According to r²SCAN+rVV10, one Ta adatom on unpassivated Si(100) with buckled Si–Si dimers in a p(2×2) arrangement has a distance to the nearest Si atom (at the easiest hop's saddle) of 2.44 Å, a height above the clean surface's outermost atom (at the easiest hop's saddle) of 1.06 Å, a Bader charge (at the easiest hop's saddle) of 0.66 e and a magnitude of its Hirshfeld spin moment (at the easiest hop's saddle) of 1.72 μB.